r²SCAN+rVV10 run on VSbF₈ [No. 2] finished: atomic volume = 13.3 A^3/atom
DFT (r2SCAN) run on Sn₂GaFe₃ [No. 191] finished: atomic volume = 17.1 A^3/atom